Relaxed structures from a DFT study of Si on C's site at the Si core of the basal 90° Shockley partial in SiC (P63mc)

They can include metastable forms and reference structures, such as a clean host or a free molecule. Learned potentials proposed many of the starting structures, and made any amorphous part.

The defect in the dipole's cell (C447Si449), relaxed in r2SCAN:
896
Lattice="19.5304 -20.1947 -1.4829 17.7455 20.1947 1.5496 0 0 12.3107" pbc="T T T"
C 7.013 -2.978 -0.083
Si 5.334 -2.253 -0.097
C 19.105 -17.97 -0.001
Si 20.902 -17.346 -0.014
C 20.985 -15.452 0.004
C 15.69 -15.423 0.019
Si 17.465 -14.801 0.014
Si 22.777 -14.83 0.004
C 17.501 -12.907 0.025
C 22.815 -12.925 0.024
Si 15.738 -12.274 0.03
Si 21.042 -12.289 0.025
Si 26.39 -12.321 0.043
C 10.43 -10.409 0.031
C 15.737 -10.395 0.039
C 21.053 -10.394 0.038
C 26.401 -10.405 0.046
Si 13.965 -9.776 0.041
Si 19.273 -9.761 0.041
Si 24.621 -9.757 0.042
C 8.649 -7.947 0.006
C 24.618 -7.842 0.049
Si 10.422 -7.353 0.039
Si 26.405 -7.197 0.05
C 31.82 -5.325 0.045
Si 6.936 -4.85 -0.031
Si 28.236 -4.656 0.048
C 33.745 -2.816 0.029
C 28.278 -2.745 0.043
Si 31.979 -2.158 0.033
C 13.943 -7.898 0.052
C 19.252 -7.864 0.053
C 29.978 -7.839 0.053
Si 15.698 -7.257 0.057
Si 21.024 -7.234 0.052
C 10.413 -5.505 0.06
C 15.646 -5.374 0.075
C 20.972 -5.34 0.061
C 26.399 -5.276 0.052
Si 12.14 -4.817 0.08
Si 17.393 -4.727 0.072
Si 22.744 -4.699 0.057
C 12.084 -2.932 0.123
C 17.276 -2.835 0.085
C 22.632 -2.801 0.061
Si 26.378 -2.34 0.051
Si 15.48 -2.218 0.105
Si 20.799 -2.188 0.069
C 15.25 -0.334 0.129
C 20.58 -0.302 0.073
Si 26.406 -0.149 0.056
Si 18.767 0.325 0.086
Si 10.32 -2.407 0.152
Si 13.424 0.278 0.184
C 9.896 -0.574 0.448
C 8.309 -0.558 1.102
Si 7.891 -2.39 1.442
C 2.932 -0.318 1.433
Si 4.76 0.292 1.377
C 4.939 2.183 1.44
Si 6.778 2.766 1.442
Si 18.245 -17.333 1.541
C 23.658 -15.474 1.538
Si 20.111 -14.813 1.547
Si 7.768 -7.346 1.538
C 7.781 -5.492 1.522
C 4.439 -2.874 1.455
Si 2.715 -2.213 1.465
C 29.632 -0.2 1.545
Si 36.688 0.332 1.543
C 6.82 4.673 1.495
Si 10.433 10.428 1.543
C 15.801 12.309 1.537
C 21.101 12.287 1.536
Si 17.585 12.932 1.534
Si 22.872 12.891 1.536
Si 12.246 12.966 1.536
C 17.647 14.825 1.519
C 22.91 14.766 1.515
Si 14.106 15.481 1.523
Si 19.437 15.453 1.51
C 19.557 17.35 1.484
Si 17.814 17.995 1.495
C 18.329 -15.441 1.551
Si 14.84 -14.769 1.562
C 25.489 -12.95 1.576
C 14.861 -12.888 1.568
C 20.152 -12.915 1.562
Si 13.094 -12.267 1.571
Si 18.384 -12.283 1.566
Si 23.713 -12.3 1.568
C 13.09 -10.402 1.577
C 18.39 -10.394 1.578
C 23.726 -10.395 1.578
Si 11.315 -9.802 1.573
Si 16.615 -9.764 1.581
Si 21.943 -9.759 1.579
Si 27.293 -9.759 1.589
C 11.303 -7.941 1.579
C 16.589 -7.874 1.594
C 21.928 -7.856 1.589
C 27.301 -7.833 1.591
Si 13.055 -7.295 1.593
Si 18.353 -7.243 1.594
Si 23.708 -7.222 1.588
Si 29.09 -7.197 1.599
C 13.02 -5.422 1.614
C 18.297 -5.355 1.606
C 23.667 -5.325 1.594
C 29.112 -5.276 1.603
Si 9.543 -4.915 1.601
Si 14.753 -4.751 1.618
Si 20.056 -4.714 1.601
Si 25.45 -4.681 1.605
Si 30.938 -4.675 1.588
C 14.651 -2.859 1.643
C 19.935 -2.821 1.606
C 25.374 -2.783 1.602
C 31.018 -2.771 1.582
Si 18.125 -2.201 1.62
Si 23.512 -2.159 1.587
Si 34.675 -2.187 1.565
Si 29.231 -2.086 1.58
C 17.913 -0.316 1.626
C 23.254 -0.268 1.59
C 34.887 -0.293 1.558
Si 21.423 0.344 1.602
Si 31.431 0.386 1.556
C 10.509 2.084 1.644
C 15.935 2.203 1.628
C 21.251 2.236 1.599
C 31.585 2.278 1.566
Si 12.302 2.768 1.637
Si 17.697 2.84 1.61
Si 22.981 2.902 1.603
Si 33.363 2.883 1.561
Si 28.181 3.052 1.601
C 12.236 4.67 1.596
C 17.613 4.728 1.589
C 22.919 4.778 1.584
C 28.185 4.89 1.576
Si 8.627 5.283 1.559
Si 14.02 5.33 1.591
Si 19.376 5.37 1.583
Si 24.667 5.437 1.578
Si 29.955 5.463 1.578
C 8.637 7.214 1.552
C 13.993 7.237 1.571
C 19.338 7.262 1.569
C 24.644 7.307 1.57
C 29.957 7.329 1.579
Si 12.205 7.86 1.565
Si 17.558 7.881 1.568
Si 22.869 7.901 1.568
Si 28.181 7.929 1.579
C 12.209 9.772 1.55
C 17.551 9.772 1.554
C 22.857 9.772 1.558
Si 15.777 10.407 1.551
Si 21.089 10.401 1.552
Si 26.398 10.386 1.566
C 9.559 -3.086 1.663
Si 12.867 -2.259 1.67
Si 16.101 0.309 1.654
C 26.442 2.435 1.652
C 12.575 -0.377 1.751
Si 10.704 0.185 1.886
Si 26.782 0.664 2.114
Si 7.492 0.207 2.751
C 5.62 -0.359 2.886
Si 6.936 -4.85 3.046
C 7.013 -2.978 2.995
Si 5.334 -2.252 2.981
Si 2.074 0.321 2.983
C 7.685 2.104 2.97
C 2.242 2.212 3.002
Si 4.056 2.824 2.988
Si 5.931 5.329 3.036
Si 22.072 15.424 3.046
C 16.9 17.362 3.039
C 19.104 -17.97 3.076
Si 20.902 -17.347 3.064
C 20.984 -15.453 3.082
C 15.692 -15.423 3.097
Si 17.465 -14.801 3.094
Si 22.777 -14.83 3.081
C 17.501 -12.907 3.104
C 22.815 -12.924 3.102
Si 15.739 -12.274 3.109
Si 21.042 -12.289 3.103
Si 26.39 -12.321 3.122
C 10.43 -10.41 3.109
C 15.738 -10.394 3.118
C 21.053 -10.394 3.116
C 26.4 -10.404 3.125
Si 13.965 -9.776 3.119
Si 19.274 -9.76 3.119
Si 24.62 -9.755 3.12
C 8.649 -7.947 3.083
C 13.943 -7.898 3.13
C 19.252 -7.863 3.13
C 24.618 -7.839 3.127
C 29.98 -7.84 3.138
Si 10.422 -7.353 3.116
Si 15.698 -7.257 3.135
Si 21.024 -7.232 3.129
Si 26.404 -7.193 3.131
C 10.414 -5.505 3.138
C 20.971 -5.339 3.137
C 26.39 -5.275 3.137
C 31.82 -5.324 3.128
Si 17.394 -4.727 3.149
Si 22.741 -4.695 3.132
Si 28.185 -4.589 3.127
C 22.628 -2.796 3.126
C 33.743 -2.814 3.108
C 28.174 -2.604 3.118
Si 20.795 -2.185 3.14
Si 31.975 -2.154 3.117
C 20.564 -0.301 3.135
C 32.237 -0.264 3.1
Si 34.037 0.348 3.096
Si 28.879 0.577 3.091
C 18.599 2.218 3.148
C 34.205 2.239 3.099
C 23.855 2.275 3.139
C 29.04 2.431 3.124
Si 9.544 2.691 3.136
Si 20.349 2.857 3.138
Si 30.787 2.962 3.118
C 9.528 4.623 3.115
C 14.934 4.71 3.134
C 20.272 4.743 3.122
C 30.822 4.831 3.113
C 25.536 4.861 3.13
Si 11.32 5.294 3.126
Si 16.707 5.355 3.126
Si 22.026 5.394 3.121
Si 27.3 5.478 3.122
C 11.312 7.216 3.106
C 16.671 7.253 3.109
C 21.994 7.278 3.109
C 27.295 7.336 3.117
Si 9.532 7.859 3.092
Si 14.885 7.871 3.107
Si 20.218 7.889 3.106
Si 25.519 7.92 3.111
C 9.54 9.78 3.082
C 14.884 9.771 3.092
C 20.207 9.772 3.093
C 25.511 9.779 3.104
Si 13.107 10.412 3.088
Si 18.438 10.406 3.09
Si 23.738 10.392 3.095
C 13.13 12.324 3.078
C 18.458 12.301 3.075
C 23.74 12.264 3.079
Si 14.922 12.942 3.075
Si 20.235 12.921 3.072
C 14.98 14.838 3.064
C 20.291 14.809 3.053
Si 16.782 15.465 3.056
C 15.646 -5.374 3.152
Si 12.14 -4.817 3.157
C 12.084 -2.932 3.201
C 17.277 -2.834 3.161
Si 10.321 -2.407 3.23
Si 15.481 -2.218 3.181
Si 26.219 -2.086 3.152
C 15.251 -0.333 3.205
Si 18.76 0.325 3.155
Si 24.008 0.378 3.174
C 13.243 2.17 3.187
Si 15.016 2.818 3.164
Si 25.549 3.011 3.165
C 25.753 -0.247 3.281
Si 13.425 0.279 3.261
C 9.897 -0.574 3.526
C 8.31 -0.558 4.179
C 4.439 -2.874 4.532
Si 7.891 -2.39 4.52
Si 2.715 -2.213 4.543
C 2.932 -0.318 4.511
Si 4.759 0.292 4.455
C 4.938 2.183 4.517
Si 6.778 2.766 4.519
Si 18.247 -17.334 4.619
C 23.657 -15.474 4.616
C 18.33 -15.442 4.629
Si 14.831 -14.778 4.638
Si 20.111 -14.813 4.625
C 14.857 -12.893 4.645
C 20.152 -12.914 4.64
Si 13.092 -12.269 4.647
Si 18.385 -12.283 4.644
Si 23.713 -12.299 4.645
Si 11.315 -9.802 4.65
Si 7.768 -7.346 4.616
C 7.781 -5.492 4.599
Si 34.672 -2.186 4.643
C 34.878 -0.292 4.634
C 29.617 -0.181 4.639
Si 36.682 0.333 4.62
Si 31.405 0.386 4.643
C 31.594 2.276 4.649
Si 33.363 2.882 4.643
C 6.82 4.673 4.573
Si 8.627 5.283 4.636
C 8.637 7.214 4.63
C 13.993 7.237 4.649
C 19.338 7.262 4.647
Si 12.205 7.86 4.643
Si 17.557 7.881 4.646
Si 22.865 7.906 4.647
C 12.21 9.772 4.629
C 17.551 9.772 4.632
C 22.855 9.775 4.636
Si 10.433 10.428 4.624
Si 15.777 10.407 4.629
Si 21.087 10.403 4.63
Si 26.398 10.386 4.643
C 15.802 12.309 4.615
C 21.1 12.288 4.614
Si 17.586 12.933 4.612
Si 22.872 12.891 4.614
Si 12.246 12.967 4.617
C 17.647 14.825 4.597
C 22.91 14.767 4.593
Si 14.105 15.482 4.603
Si 19.437 15.453 4.588
C 19.557 17.35 4.562
Si 17.813 17.996 4.573
C 18.009 19.891 4.56
C 25.488 -12.95 4.653
C 13.089 -10.403 4.654
C 18.39 -10.394 4.655
C 23.726 -10.394 4.656
Si 16.615 -9.763 4.659
Si 21.943 -9.758 4.657
Si 27.294 -9.756 4.667
C 11.303 -7.941 4.656
C 16.59 -7.873 4.671
C 21.928 -7.854 4.666
C 27.3 -7.829 4.668
Si 13.055 -7.295 4.67
Si 18.353 -7.242 4.672
Si 23.707 -7.215 4.666
Si 29.083 -7.177 4.67
C 13.021 -5.422 4.692
C 18.297 -5.354 4.684
C 23.663 -5.317 4.671
C 29.095 -5.239 4.668
Si 9.543 -4.915 4.678
Si 14.754 -4.75 4.696
Si 20.056 -4.713 4.679
Si 25.444 -4.657 4.673
Si 30.927 -4.661 4.663
C 9.559 -3.086 4.741
C 14.653 -2.858 4.721
C 19.936 -2.819 4.682
C 25.338 -2.767 4.674
C 30.998 -2.76 4.654
Si 12.868 -2.259 4.748
Si 18.125 -2.199 4.697
Si 23.472 -2.154 4.676
Si 29.204 -2.037 4.653
C 17.911 -0.314 4.702
C 23.14 -0.28 4.676
Si 16.101 0.31 4.731
Si 21.375 0.34 4.683
C 10.509 2.084 4.721
C 15.933 2.203 4.706
C 21.231 2.235 4.678
C 26.418 2.391 4.676
Si 12.303 2.768 4.715
Si 17.694 2.839 4.688
Si 22.967 2.888 4.674
Si 28.162 3.016 4.665
C 12.237 4.67 4.673
C 17.611 4.728 4.667
C 22.911 4.773 4.661
C 28.175 4.871 4.654
Si 14.02 5.33 4.669
Si 19.375 5.369 4.66
Si 24.653 5.451 4.663
Si 29.947 5.453 4.654
C 24.638 7.317 4.653
C 29.954 7.323 4.657
Si 28.18 7.927 4.657
C 12.577 -0.377 4.829
Si 26.577 0.512 4.825
Si 10.705 0.185 4.964
Si 7.492 0.207 5.828
C 5.62 -0.36 5.963
C 7.685 2.104 6.048
Si 20.902 -17.347 6.142
Si 6.936 -4.85 6.124
C 7.013 -2.978 6.072
Si 5.335 -2.253 6.059
Si 2.073 0.321 6.06
C 2.241 2.212 6.08
Si 4.056 2.824 6.066
Si 5.93 5.329 6.114
Si 20.235 12.922 6.149
C 14.98 14.839 6.142
C 20.291 14.81 6.13
Si 22.072 15.425 6.124
Si 16.781 15.465 6.134
C 16.898 17.363 6.117
C 19.104 -17.97 6.155
C 20.984 -15.453 6.16
C 15.692 -15.423 6.174
Si 17.464 -14.801 6.169
Si 22.777 -14.829 6.159
C 17.501 -12.907 6.181
C 22.815 -12.924 6.18
Si 15.738 -12.274 6.184
Si 21.042 -12.289 6.181
Si 26.389 -12.32 6.199
C 10.43 -10.41 6.185
C 15.738 -10.394 6.194
C 21.053 -10.393 6.193
C 26.4 -10.403 6.202
Si 13.965 -9.776 6.195
Si 19.273 -9.76 6.196
Si 24.62 -9.753 6.197
C 8.649 -7.947 6.161
C 13.943 -7.897 6.207
C 19.251 -7.864 6.208
C 24.617 -7.836 6.204
C 29.976 -7.83 6.208
Si 10.422 -7.353 6.194
Si 15.698 -7.257 6.212
Si 21.023 -7.232 6.207
Si 26.403 -7.185 6.205
C 10.414 -5.505 6.216
C 15.647 -5.373 6.23
C 20.968 -5.34 6.216
C 26.386 -5.265 6.207
C 31.816 -5.32 6.2
Si 12.14 -4.817 6.235
Si 17.394 -4.726 6.227
Si 22.737 -4.695 6.213
Si 28.178 -4.57 6.203
C 17.28 -2.833 6.24
C 22.612 -2.802 6.216
C 33.737 -2.813 6.184
C 28.162 -2.586 6.199
Si 20.785 -2.183 6.224
Si 31.966 -2.151 6.189
Si 26.19 -2.071 6.209
C 20.539 -0.301 6.227
C 25.664 -0.251 6.218
C 32.23 -0.264 6.182
Si 18.749 0.325 6.241
Si 34.03 0.349 6.175
Si 23.948 0.369 6.217
Si 28.714 0.529 6.186
C 18.593 2.218 6.229
C 34.21 2.239 6.177
C 23.841 2.268 6.208
C 28.998 2.388 6.192
Si 9.544 2.691 6.214
Si 15.016 2.818 6.243
Si 20.342 2.857 6.216
Si 30.757 2.933 6.187
Si 25.549 2.98 6.202
C 9.528 4.623 6.193
C 14.934 4.71 6.212
C 20.268 4.743 6.202
C 25.535 4.845 6.195
C 30.81 4.813 6.19
Si 11.32 5.294 6.204
Si 16.707 5.354 6.204
Si 22.021 5.392 6.197
Si 27.296 5.471 6.193
C 11.311 7.216 6.184
C 16.671 7.253 6.187
C 21.991 7.277 6.187
C 27.292 7.333 6.194
Si 9.531 7.859 6.17
Si 14.885 7.871 6.185
Si 20.216 7.889 6.184
Si 25.518 7.924 6.189
C 9.538 9.78 6.16
C 14.884 9.771 6.17
C 20.206 9.772 6.171
C 25.512 9.783 6.182
Si 13.107 10.413 6.166
Si 18.438 10.406 6.168
Si 23.738 10.393 6.173
C 13.131 12.324 6.156
C 18.459 12.301 6.153
C 23.74 12.265 6.157
Si 14.923 12.943 6.153
C 12.085 -2.932 6.278
Si 10.321 -2.407 6.308
Si 15.483 -2.217 6.26
C 15.254 -0.333 6.284
Si 13.426 0.279 6.339
C 13.243 2.17 6.265
C 9.897 -0.574 6.604
C 8.31 -0.558 7.257
Si 4.759 0.292 7.532
C 4.439 -2.874 7.61
Si 7.891 -2.39 7.597
Si 2.715 -2.213 7.62
C 2.932 -0.318 7.587
Si 26.58 0.511 7.615
C 4.938 2.182 7.595
Si 6.778 2.766 7.597
C 19.557 17.35 7.639
Si 17.813 17.996 7.65
C 18.006 19.892 7.637
Si 18.245 -17.333 7.697
C 23.657 -15.474 7.694
C 18.329 -15.441 7.706
Si 14.839 -14.77 7.713
Si 20.111 -14.813 7.702
C 14.861 -12.889 7.722
C 20.152 -12.914 7.717
C 25.488 -12.95 7.731
Si 13.094 -12.267 7.723
Si 18.384 -12.283 7.721
Si 23.713 -12.299 7.722
C 13.09 -10.402 7.731
C 18.389 -10.394 7.733
C 23.726 -10.394 7.733
Si 11.315 -9.802 7.727
Si 16.615 -9.764 7.736
Si 21.943 -9.758 7.734
Si 27.294 -9.756 7.742
C 11.304 -7.941 7.734
C 16.589 -7.874 7.749
C 21.928 -7.854 7.744
C 27.3 -7.83 7.742
Si 7.768 -7.346 7.694
Si 13.056 -7.295 7.748
Si 18.353 -7.242 7.749
Si 23.707 -7.215 7.744
Si 29.083 -7.177 7.744
C 7.781 -5.492 7.677
C 29.095 -5.239 7.74
Si 25.444 -4.658 7.744
Si 30.927 -4.661 7.737
C 25.337 -2.767 7.745
C 30.999 -2.761 7.73
Si 34.672 -2.186 7.718
Si 29.203 -2.037 7.736
C 34.877 -0.292 7.712
C 29.62 -0.182 7.729
Si 36.682 0.333 7.697
Si 31.406 0.384 7.723
C 31.593 2.276 7.722
C 26.414 2.394 7.728
Si 22.967 2.888 7.742
Si 33.363 2.882 7.716
Si 28.159 3.015 7.721
C 6.82 4.673 7.651
C 17.611 4.728 7.747
C 22.911 4.773 7.735
C 28.175 4.871 7.731
Si 8.627 5.283 7.714
Si 14.02 5.33 7.747
Si 19.375 5.369 7.74
Si 24.653 5.451 7.727
Si 29.947 5.452 7.728
C 8.636 7.214 7.708
C 13.992 7.238 7.727
C 19.338 7.262 7.726
C 24.638 7.317 7.726
C 29.954 7.323 7.734
Si 12.205 7.861 7.721
Si 17.557 7.881 7.724
Si 22.865 7.906 7.723
Si 28.18 7.927 7.732
C 12.208 9.774 7.706
C 17.551 9.772 7.709
C 22.855 9.775 7.713
Si 10.431 10.433 7.698
Si 15.777 10.407 7.706
Si 21.088 10.403 7.708
Si 26.398 10.386 7.722
C 15.803 12.308 7.693
C 21.1 12.288 7.691
Si 17.586 12.933 7.689
Si 22.872 12.891 7.692
Si 12.245 12.971 7.691
C 17.647 14.825 7.674
C 22.91 14.767 7.67
Si 14.102 15.484 7.678
Si 19.437 15.454 7.666
C 13.021 -5.422 7.77
C 18.297 -5.354 7.762
C 23.663 -5.317 7.75
Si 9.543 -4.915 7.756
Si 14.754 -4.75 7.773
Si 20.056 -4.713 7.759
C 9.559 -3.086 7.819
C 14.653 -2.858 7.799
C 19.936 -2.819 7.769
Si 12.868 -2.259 7.826
Si 18.125 -2.199 7.78
Si 23.472 -2.154 7.755
C 17.912 -0.314 7.791
C 23.138 -0.28 7.758
Si 16.101 0.31 7.815
Si 21.373 0.34 7.765
C 10.509 2.084 7.799
C 15.933 2.203 7.786
C 21.23 2.235 7.755
Si 12.303 2.768 7.793
Si 17.694 2.839 7.768
C 12.237 4.67 7.751
C 12.577 -0.377 7.906
Si 10.705 0.185 8.042
Si 7.492 0.207 8.906
C 5.62 -0.36 9.041
C 7.013 -2.978 9.15
Si 5.335 -2.252 9.136
Si 2.074 0.321 9.137
C 7.685 2.104 9.125
Si 4.056 2.824 9.143
C 19.105 -17.97 9.232
Si 20.902 -17.346 9.219
C 20.985 -15.452 9.237
Si 17.464 -14.801 9.248
Si 22.777 -14.829 9.237
C 8.649 -7.947 9.239
Si 6.936 -4.85 9.202
C 25.741 -0.249 9.153
C 2.242 2.212 9.157
Si 25.547 3.013 9.238
Si 5.93 5.329 9.191
Si 9.531 7.859 9.246
C 9.538 9.78 9.235
C 14.884 9.771 9.247
C 20.207 9.772 9.249
Si 13.107 10.413 9.242
Si 18.438 10.406 9.246
C 13.131 12.324 9.23
C 18.459 12.301 9.23
C 23.74 12.264 9.235
Si 14.923 12.943 9.229
Si 20.235 12.921 9.227
C 14.98 14.839 9.217
C 20.291 14.81 9.208
Si 22.072 15.424 9.201
Si 16.781 15.465 9.21
C 16.898 17.363 9.193
C 15.69 -15.423 9.252
C 17.5 -12.907 9.259
C 22.815 -12.924 9.257
Si 15.738 -12.274 9.263
Si 21.042 -12.289 9.258
Si 26.389 -12.321 9.276
C 10.43 -10.409 9.263
C 15.737 -10.395 9.273
C 21.053 -10.394 9.271
C 26.4 -10.404 9.278
Si 13.965 -9.775 9.273
Si 19.273 -9.76 9.274
Si 24.62 -9.755 9.274
C 13.943 -7.897 9.285
C 19.252 -7.863 9.286
C 24.617 -7.839 9.281
C 29.98 -7.841 9.279
Si 10.422 -7.353 9.271
Si 15.698 -7.257 9.29
Si 21.024 -7.232 9.285
Si 26.404 -7.193 9.28
C 10.414 -5.505 9.293
C 15.646 -5.373 9.308
C 20.971 -5.339 9.295
C 26.39 -5.276 9.277
C 31.82 -5.325 9.273
Si 12.14 -4.817 9.312
Si 17.394 -4.727 9.305
Si 22.741 -4.695 9.293
Si 28.185 -4.589 9.28
C 17.278 -2.834 9.32
C 22.628 -2.796 9.307
C 33.742 -2.814 9.26
C 28.174 -2.603 9.279
Si 15.481 -2.218 9.338
Si 20.795 -2.185 9.309
Si 31.975 -2.154 9.261
Si 26.217 -2.085 9.265
C 20.563 -0.301 9.319
C 32.237 -0.264 9.265
Si 18.76 0.325 9.327
Si 34.036 0.348 9.255
Si 24.003 0.378 9.259
Si 28.863 0.574 9.274
C 13.243 2.17 9.343
C 18.599 2.218 9.309
C 34.205 2.239 9.256
C 23.853 2.275 9.278
C 29.036 2.429 9.258
Si 9.544 2.691 9.291
Si 15.016 2.818 9.322
Si 20.349 2.857 9.295
Si 30.784 2.959 9.256
C 9.528 4.623 9.27
C 14.934 4.71 9.29
C 20.272 4.743 9.281
C 30.821 4.83 9.266
C 25.535 4.863 9.262
Si 11.32 5.294 9.281
Si 16.707 5.355 9.283
Si 22.026 5.394 9.272
Si 27.299 5.478 9.264
C 11.311 7.216 9.261
C 16.671 7.253 9.265
C 21.994 7.278 9.264
C 27.295 7.336 9.271
Si 14.885 7.872 9.263
Si 20.218 7.889 9.262
Si 25.519 7.92 9.267
C 25.511 9.779 9.261
Si 23.738 10.392 9.251
C 12.084 -2.932 9.356
Si 10.321 -2.407 9.385
C 15.251 -0.333 9.364
Si 13.425 0.279 9.418
C 9.896 -0.574 9.681
C 8.309 -0.558 10.334
Si 26.782 0.666 10.303
Si 4.759 0.292 10.61
C 4.439 -2.874 10.688
Si 7.891 -2.39 10.675
Si 2.715 -2.213 10.698
C 2.932 -0.318 10.665
C 4.939 2.183 10.672
Si 6.778 2.766 10.674
C 6.82 4.673 10.728
C 22.91 14.766 10.748
Si 19.437 15.453 10.743
C 19.557 17.35 10.717
Si 17.813 17.995 10.727
C 18.009 19.891 10.713
Si 18.248 -17.333 10.774
C 23.657 -15.474 10.771
C 18.33 -15.442 10.784
Si 14.833 -14.778 10.793
Si 20.112 -14.813 10.78
C 25.489 -12.95 10.808
C 14.856 -12.894 10.801
C 20.152 -12.914 10.795
Si 13.094 -12.264 10.802
Si 18.385 -12.283 10.799
Si 23.713 -12.3 10.8
C 13.09 -10.4 10.81
C 18.39 -10.394 10.811
C 23.726 -10.395 10.811
Si 11.315 -9.802 10.805
Si 16.615 -9.763 10.814
Si 21.942 -9.759 10.812
Si 27.293 -9.759 10.82
C 11.303 -7.941 10.811
C 16.59 -7.874 10.827
C 21.928 -7.856 10.822
C 27.301 -7.834 10.82
Si 7.768 -7.347 10.771
Si 13.055 -7.295 10.825
Si 18.354 -7.242 10.827
Si 23.707 -7.222 10.822
Si 29.089 -7.197 10.815
C 7.781 -5.492 10.755
C 13.02 -5.422 10.847
C 18.297 -5.355 10.84
C 23.667 -5.325 10.828
C 29.112 -5.277 10.804
Si 9.543 -4.916 10.834
Si 20.056 -4.714 10.836
Si 25.449 -4.681 10.811
Si 30.937 -4.675 10.811
C 19.935 -2.821 10.846
C 25.373 -2.785 10.815
C 31.018 -2.772 10.802
Si 23.511 -2.159 10.843
Si 34.675 -2.187 10.795
Si 29.231 -2.085 10.81
C 23.249 -0.268 10.845
C 34.887 -0.293 10.788
C 29.629 -0.2 10.824
Si 21.421 0.344 10.847
Si 36.688 0.332 10.774
Si 31.428 0.385 10.809
C 21.25 2.236 10.834
C 31.584 2.277 10.804
C 26.441 2.438 10.75
Si 17.697 2.84 10.846
Si 22.981 2.902 10.813
Si 33.362 2.883 10.798
Si 28.18 3.052 10.784
C 12.236 4.67 10.829
C 17.613 4.728 10.824
C 22.919 4.778 10.812
C 28.185 4.89 10.808
Si 8.627 5.283 10.791
Si 14.02 5.33 10.824
Si 19.376 5.37 10.817
Si 24.667 5.438 10.813
Si 29.955 5.463 10.804
C 8.637 7.214 10.785
C 13.993 7.237 10.804
C 19.338 7.262 10.803
C 24.644 7.307 10.809
C 29.957 7.329 10.812
Si 12.205 7.86 10.798
Si 17.558 7.881 10.802
Si 22.869 7.901 10.802
Si 28.181 7.929 10.81
C 12.209 9.772 10.783
C 17.551 9.772 10.787
C 22.857 9.772 10.791
Si 10.433 10.428 10.772
Si 15.777 10.407 10.784
Si 21.089 10.401 10.785
Si 26.398 10.386 10.799
C 15.802 12.309 10.77
C 21.101 12.287 10.769
Si 17.586 12.932 10.767
Si 22.872 12.891 10.769
Si 12.246 12.967 10.766
C 17.647 14.825 10.751
Si 14.105 15.482 10.753
Si 14.753 -4.751 10.851
C 9.559 -3.086 10.896
C 14.651 -2.859 10.876
Si 12.867 -2.259 10.903
Si 18.125 -2.201 10.857
C 17.913 -0.316 10.868
Si 16.101 0.309 10.892
C 10.509 2.084 10.877
C 15.935 2.203 10.864
Si 12.302 2.768 10.87
C 12.575 -0.377 10.984
Si 10.704 0.185 11.119
Si 7.492 0.207 11.983
C 5.62 -0.36 12.119
Si 2.075 0.321 12.215
C 7.685 2.104 12.203
C 2.242 2.212 12.235
Si 4.056 2.824 12.221
C 32.258 -0.267 12.337
Si 34.049 0.346 12.33
Si 28.879 0.534 12.341
C 34.209 2.239 12.333
C 28.971 2.382 12.346
Si 30.761 2.94 12.342
C 9.528 4.624 12.348
C 30.805 4.814 12.345
Si 5.931 5.329 12.269
Si 27.306 5.48 12.348
C 11.312 7.216 12.339
C 16.671 7.253 12.343
C 21.994 7.275 12.342
C 27.296 7.337 12.349
Si 9.532 7.859 12.324
Si 14.885 7.872 12.34
Si 20.218 7.889 12.34
Si 25.521 7.922 12.344
C 9.54 9.78 12.313
C 14.884 9.771 12.325
C 20.208 9.771 12.327
C 25.512 9.781 12.338
Si 13.107 10.412 12.32
Si 18.438 10.406 12.323
Si 23.738 10.392 12.328
C 13.13 12.323 12.308
C 18.459 12.301 12.308
C 23.74 12.264 12.313
Si 14.922 12.942 12.307
Si 20.235 12.921 12.305
C 14.98 14.838 12.295
C 20.291 14.809 12.286
Si 22.072 15.424 12.279
Si 16.782 15.465 12.288
C 16.9 17.362 12.271
Si 24.04 0.469 12.37
C 13.243 2.17 12.42
C 18.605 2.217 12.384
C 23.862 2.317 12.363
Si 9.544 2.69 12.369
Si 15.016 2.818 12.399
Si 20.355 2.857 12.372
Si 25.598 2.952 12.357
C 14.934 4.71 12.367
C 20.275 4.743 12.357
C 25.56 4.822 12.351
Si 11.32 5.294 12.359
Si 16.707 5.355 12.36
Si 22.028 5.392 12.352
C 18.01 19.891 13.792
